Simulation summary

When the gas-phase reaction Si(CH3)3(N(CH3)2) → Si(CH3)(N(CH3)2) + C2H6 is calculated with optB88-vdW//PBE0-D3(BJ) (remark: not checked against measurements), the reaction enthalpy at 298 K is 184.6 kJ/mol.

When the gas-phase reaction Pt(MeCp)(CH3)3 → Pt(MeCp)(CH3) + C2H6 is calculated with PBE0-D3(BJ) (remark: not checked against measurements; a ground state's spin is unsure), the reaction enthalpy at 298 K is 89.8 kJ/mol and the reaction entropy at 298 K and 1 bar is 157 J/(mol K).